{"compound": "TiMnLiO4", "space_group": "C2/m, monoclinic", "method": "r2SCAN+U", "magnetic moment [μB per atom]": 0.00}
{"compound": "V2AgK2F14", "space_group": "P21, monoclinic", "method": "r2SCAN+U+rVV10", "magnetic moment [μB per atom]": 0.00}
{"compound": "ReLaRa2O6", "space_group": "Fm-3m, cubic", "method": "HSE06", "magnetic moment [μB per atom]": 0.00}
{"compound": "Al2Be3Si5C8", "space_group": "P3m1, trigonal", "method": "LDA", "magnetic moment [μB per atom]": 0.00}
{"compound": "VNaCs2Cl6", "space_group": "Fm-3m, cubic", "method": "r2SCAN+U+rVV10", "remark": "the magnetic order is undecided", "magnetic moment [μB per atom]": 0.20}
{"compound": "PtRhNiGe", "space_group": "Fmmm, orthorhombic", "method": "r2SCAN", "magnetic moment [μB per atom]": 0.23}
{"compound": "CrMnTlO4", "space_group": "Pmmn, orthorhombic", "method": "r2SCAN+rVV10", "remark": "the magnetic order is undecided", "magnetic moment [μB per atom]": 0.00}
{"compound": "SnSO4", "space_group": "C2, monoclinic", "method": "PBE", "magnetic moment [μB per atom]": 0.00}
{"compound": "La2B3C5", "space_group": "Amm2, orthorhombic", "method": "PBE", "magnetic moment [μB per atom]": 0.00}
{"compound": "Zn3Na2RbAs3", "space_group": "P-62m, hexagonal", "method": "r2SCAN", "magnetic moment [μB per atom]": 0.00}
{"compound": "CrNa4H5", "space_group": "P4/nmm, tetragonal", "method": "r2SCAN", "magnetic moment [μB per atom]": 0.00}
{"compound": "V2Nb2SrO11", "space_group": "Cm, monoclinic", "method": "r2SCAN", "magnetic moment [μB per atom]": 0.00}